| crystal | space group | method | minimum optical phonon frequency ω_min at the Γ point (imaginary modes negative) [cm^-1] |
|---|---|---|---|
| HfZrCN | Pmn21 | PET-MAD-S 1.6 (machine-learned potential) | 57.06 |